With DFT-r2SCAN, we obtain for C_{i} diffusion in zircon-type ZrSiO4 (I41/amd, No. 141) (charge state -2) an E_m along [1 0 0] of 1.57 eV and an upper bound for the barrier height of long-range 3-D migration of 1.67 eV.
Calculations on He_{i} diffusion in wurtzite BeO (P63mc, No. 186) (charge state 0) with DFT-r2SCAN yield an E_m along [0 0 1] of 1.85 eV and an upper bound for the barrier height of long-range 3-D migration of 2.03 eV.
With DFT-HSE06, we obtain for Ca migration by the interstitial mechanism in GeO2 (P3121) (α-quartz, charge +2) an E_m along [0 0 1] of 0.32 eV.
Calculations on Al_{i} diffusion in Ta2AlC MAX phase (P63/mmc, No. 194) (path: the easiest) with r²SCAN on a learned potential's paths yield a migration energy ΔE_m of 0.14 eV.
With DFT-r2SCAN, we obtain for Co migration by the interstitial mechanism in HfO2 (Pca21) (polar orthorhombic, charge +3) (remark: At the highest saddle the closed shell isn't the lowest electronic state; If the spin changes on the way, to 4 unpaired electrons, the barrier in r2SCAN could be as low as 2.86 eV; If the spin changes on the way, to 4 unpaired electrons, the barrier in HSE06 could be as low as 2.84 eV; If the spin changes on the way, to 2 unpaired electrons, the barrier in r2SCAN in the smaller cell could be as low as 3.11 eV) an E_m along [0 0 1] of 3.52 eV, a two-dimensional migration barrier ΔE_m in the (0 1 0) plane (upper limit) of 4.05 eV and an upper bound for the barrier height of long-range 3-D migration of 4.51 eV.
With DFT-HSE06, we obtain for Pt_{i} diffusion in wurtzite GaN (charge state 0) (remark: this method missed its lab check) an energy barrier for diffusion within the (0 0 1) plane of 1.16 eV.
Calculations on Cl_{i} diffusion in rutile TiO2 (P42/mnm, No. 136) (charge state +1) with DFT-r2SCAN yield an E_m along [0 0 1] of 1.00 eV, a two-dimensional migration barrier ΔE_m in the (1 -1 0) plane (upper limit) of 1.10 eV and an upper bound for the barrier height of long-range 3-D migration of 1.12 eV.
With CCSD(T) embedded in RPA+, we obtain for Ge_{i} diffusion in monoclinic ZrO2 (charge state 0) (remark: this method missed its lab check) an energy barrier for diffusion within the (1 0 0) plane of 2.76 eV.